monoclinic Au2In2SeS3 (C2, #5)
functional: AM05
remark: doubtful: it includes the strain energy of another functional's geometry
formation energy: -0.27 eV per atom

rhombohedral PbLaSn2O6 (R32, #155)
functional: SevenNet-l3i5 (machine-learned potential)
formation energy: -1.85 eV per atom

monoclinic Ni3Cd4 (C2/m, #12)
functional: optB86b-vdW
remark: doubtful: it includes the strain energy of another functional's geometry
formation energy: 0.11 eV per atom

monoclinic SnSi7C8 (Cm, #8)
functional: PBEsol
formation energy: -0.09 eV per atom

monoclinic NiV2S4 (C2/m, #12)
functional: PET-OMat-S (machine-learned potential)
formation energy: -0.82 eV per atom

kesterite-type Cu2HgSnSe4
functional: r²SCAN
remark: doubtful: it includes the strain energy of another functional's geometry
formation energy: -0.33 eV per atom

CsCuBr3 (P63/mmc)
functional: PET-OMat-S (machine-learned potential)
formation energy: -1.03 eV per atom

orthorhombic Na2Ca2SbAs (Pmm2, #25)
functional: MACE-MPA-0 (machine-learned potential)
remark: doubtful: it relaxed to a cell whose proportions differ from the given one's by over 8%
formation energy: -0.56 eV per atom

monoclinic Cu3Ga2AlO6 (C2/m, #12)
functional: PBE
formation energy: -1.57 eV per atom

orthorhombic Ag5BiS4 (Cmc21, #36)
functional: PBEsol
formation energy: -0.11 eV per atom

CdZnS2 (P-6m2)
functional: r²SCAN
remark: doubtful: it includes the strain energy of another functional's geometry
formation energy: -0.54 eV per atom

Hf2Mo3SiCN3 (Imm2)
functional: PBEsol
formation energy: -0.69 eV per atom

Ge3SiO8 (C2/m)
functional: PBEsol
formation energy: -2.03 eV per atom

GaAlAsBi (Pmm2)
functional: WC
remark: doubtful: it includes the strain energy of another functional's geometry
formation energy: -0.10 eV per atom

hexagonal ScVC2 (P63/mmc, #194)
functional: PBE
formation energy: -0.53 eV per atom

rhombohedral Si7C6Ge (R3m, #160)
functional: LDA
remark: doubtful: it includes the strain energy of another functional's geometry
formation energy: -0.08 eV per atom

cubic antiperovskite Ca3NP
functional: MACE-MPA-0 (machine-learned potential)
formation energy: -1.04 eV per atom

hexagonal PbCdSSe (P-6m2, #187)
functional: rev-vdW-DF2
formation energy: -0.37 eV per atom

trigonal RuCoNiAl6 (P3m1, #156)
functional: PBEsol
formation energy: -0.33 eV per atom

trigonal Ti2VCN2 (P-3m1, #164)
functional: SCAN
remark: doubtful: it includes the strain energy of another functional's geometry
formation energy: -1.40 eV per atom

cubic Ba3GeO4 (Pm-3m, #221)
functional: PBEsol
formation energy: -2.01 eV per atom

orthorhombic Cs3Cl2Br (Immm, #71)
functional: PBE
formation energy: -1.97 eV per atom

orthorhombic HfZr2Ta5Si4 (Cmm2, #35)
functional: LDA
remark: doubtful: it includes the strain energy of another functional's geometry
formation energy: -0.65 eV per atom

rhombohedral Ga4NPAs2 (R3m, #160)
functional: PBE+D3
remark: doubtful: it includes the strain energy of another functional's geometry
formation energy: -0.20 eV per atom

Hf2ZrSiO8 (I-4m2)
functional: r²SCAN
formation energy: -3.48 eV per atom

hexagonal ScTiInC (P-6m2, #187)
functional: PBE
remark: doubtful: it includes the strain energy of another functional's geometry
formation energy: -0.62 eV per atom

monoclinic CdSn2Se2Te (C2/c, #15), ordered C2 structure with 56% unlike-atom pairs
functional: rev-vdW-DF2
formation energy: -0.41 eV per atom

hexagonal TaMoN2 (P63/mmc, #194)
functional: MACE-MPA-0 (machine-learned potential)
formation energy: -0.69 eV per atom

SnNb3C2Ge2 (P3m1)
functional: LDA
formation energy: 0.46 eV per atom

rhombohedral Zn7S4Se3 (R3m, #160), ordered R3m structure with 14% unlike-atom pairs
functional: PBE
remark: doubtful: it includes the strain energy of another functional's geometry
formation energy: -0.74 eV per atom

WMoO4, 2D slab
functional: PBEsol
formation energy: -2.03 eV per atom

Zr2AlC MAX phase (P63/mmc)
functional: LAK
remark: doubtful: it includes the strain energy of another functional's geometry
formation energy: -0.73 eV per atom